| compound | space group | functional | colour CIELAB (L*) | colour CIELAB (a*) | colour CIELAB (b*) | colour CIELAB (C*) |
|---|---|---|---|---|---|---|
| CaLaPtAu | Amm2 | r²SCAN | 67 | -3 | -7 | 7 |
| La6Rh2In | C2/m | r²SCAN | 81 | -1 | 4 | 4 |